DFT results

Crystal	Space group	System	Theory	Remark	Result
silicon carbide	P6₃mc	(0001) cleavage through a layer of interstitial H, 4H polytype, 24.4 H per nm² or 2 per primitive cell of the plane, neutral cell, cut between atomic planes 1.89 Å apart, with Si outermost on one side and C on the other	DFT-r2SCAN	the guests by themselves already part the crystal	rigid separation energy (at a rigid opening of 0.25 Å) 0.004 J/m²; rigid separation energy (at a rigid opening of 0.45 Å) 0.009 J/m²; rigid separation energy (at a rigid opening of 0.52 Å) 0.011 J/m²; rigid separation energy (at a rigid opening of 0.65 Å) 0.014 J/m²; rigid separation energy (at a rigid opening of 0.9 Å) 0.020 J/m²; rigid separation energy (at a rigid opening of 1.4 Å) 0.030 J/m²
silicon	Fd3̄m	brittle cleavage parallel to the (311) crystallographic plane, cut between atomic planes 0.41 Å apart	DFT-r2SCAN	-	rigid separation energy (at a rigid opening of 0.15 Å) 0.101 J/m²; rigid separation energy (at a rigid opening of 0.3 Å) 0.354 J/m²; rigid separation energy (at a rigid opening of 0.45 Å) 0.704 J/m²; rigid separation energy (at a rigid opening of 0.6 Å) 1.110 J/m²; rigid separation energy (at a rigid opening of 0.8 Å) 1.690 J/m²; rigid separation energy (at a rigid opening of 1.05 Å) 2.412 J/m²
Cu	Fm-3m	cleavage on the (211) plane, cut between atomic planes 0.73 Å apart	DFT-r2SCAN	-	rigid separation energy (at a rigid opening of 0.15 Å) 0.108 J/m²; rigid separation energy (at a rigid opening of 0.3 Å) 0.359 J/m²; rigid separation energy (at a rigid opening of 0.45 Å) 0.674 J/m²; rigid separation energy (at a rigid opening of 0.53 Å) 0.852 J/m²; rigid separation energy (at a rigid opening of 0.6 Å) 1.008 J/m²; rigid separation energy (at a rigid opening of 0.8 Å) 1.440 J/m²
cobalt	P6₃/mmc	brittle cleavage parallel to the (101̄0) crystallographic plane, cut between atomic planes 1.42 Å apart	DFT-PBEsol	-	rigid separation energy (at a rigid opening of 1.05 Å) 3.179 J/m²; rigid separation energy (at a rigid opening of 1.4 Å) 3.986 J/m²; rigid separation energy (at a rigid opening of 1.9 Å) 4.738 J/m²; rigid separation energy (at a rigid opening of 2.6 Å) 5.237 J/m²; rigid separation energy (at a rigid opening of 3.6 Å) 5.444 J/m²; rigid separation energy (rigidly separated, far apart) 5.484 J/m²
zirconium mononitride	Fm3̄m	brittle cleavage parallel to the (100) crystallographic plane, cut between atomic planes 2.29 Å apart, with Zr and N outermost on both sides	DFT-r2SCAN	-	rigid separation energy (at a rigid opening of 1.4 Å) 2.845 J/m²; rigid separation energy (at a rigid opening of 1.9 Å) 3.103 J/m²; rigid separation energy (at a rigid opening of 2.6 Å) 3.273 J/m²; rigid separation energy (at a rigid opening of 3.6 Å) 3.422 J/m²; rigid separation energy (rigidly separated, far apart) 3.613 J/m²
aluminum	Fm3̄m	cleavage along a (111) plane doped with V at Al sites, 3.63 V per nm² or 1 per 4 primitive cells of the plane, neutral cell, cut between atomic planes 2.30 Å apart	DFT-r2SCAN	-	rigid separation energy (at a rigid opening of 0.25 Å) 0.167 J/m²; rigid separation energy (at a rigid opening of 0.45 Å) 0.446 J/m²; rigid separation energy (at a rigid opening of 0.51 Å) 0.537 J/m²; rigid separation energy (at a rigid opening of 0.65 Å) 0.748 J/m²; rigid separation energy (at a rigid opening of 0.9 Å) 1.081 J/m²; rigid separation energy (at a rigid opening of 1.4 Å) 1.542 J/m²
RuAl	Pm-3m	cleavage on the (111) plane, cut between atomic planes 0.86 Å apart, with Ru outermost on one side and Al on the other	DFT-r2SCAN	r2SCAN probably overstates the clean faces' magnetism	rigid separation energy (at a rigid opening of 1.05 Å) 3.083 J/m²; rigid separation energy (at a rigid opening of 1.4 Å) 4.041 J/m²; rigid separation energy (at a rigid opening of 1.9 Å) 4.999 J/m²; rigid separation energy (at a rigid opening of 2.6 Å) 5.752 J/m²; rigid separation energy (at a rigid opening of 3.6 Å) 6.160 J/m²; rigid separation energy (rigidly separated, far apart) 6.292 J/m²
ruthenium metal	Fm3̄m	brittle cleavage parallel to the (111) crystallographic plane, cut between atomic planes 2.19 Å apart	DFT-r2SCAN	-	rigid separation energy (at a rigid opening of 1.05 Å) 3.246 J/m²; rigid separation energy (at a rigid opening of 1.4 Å) 4.041 J/m²; rigid separation energy (at a rigid opening of 1.9 Å) 4.720 J/m²; rigid separation energy (at a rigid opening of 2.6 Å) 5.132 J/m²; rigid separation energy (at a rigid opening of 3.6 Å) 5.306 J/m²; rigid separation energy (rigidly separated, far apart) 5.354 J/m²
iron	Im3̄m	cleavage along a (110) plane doped with Ni at Fe sites, 4.55 Ni per nm² or 1 per 4 primitive cells of the plane, neutral cell, cut between atomic planes 1.97 Å apart	DFT-PBEsol	-	rigid separation energy (at a rigid opening of 0.25 Å) 0.411 J/m²; rigid separation energy (at a rigid opening of 0.45 Å) 1.072 J/m²; rigid separation energy (at a rigid opening of 0.56 Å) 1.479 J/m²; rigid separation energy (at a rigid opening of 0.65 Å) 1.815 J/m²; rigid separation energy (at a rigid opening of 0.9 Å) 2.695 J/m²; rigid separation energy (at a rigid opening of 1.4 Å) 4.002 J/m²
molybdenum disilicide	I4/mmm	brittle cleavage parallel to the (111) crystallographic plane, C11b structure, cut between atomic planes 0.37 Å apart, with Si outermost on both sides	DFT-r2SCAN	-	rigid separation energy (at a rigid opening of 0.15 Å) 0.167 J/m²; rigid separation energy (at a rigid opening of 0.3 Å) 0.571 J/m²; rigid separation energy (at a rigid opening of 0.45 Å) 1.096 J/m²; rigid separation energy (at a rigid opening of 0.6 Å) 1.666 J/m²; rigid separation energy (at a rigid opening of 0.8 Å) 2.415 J/m²; rigid separation energy (at a rigid opening of 1.05 Å) 3.245 J/m²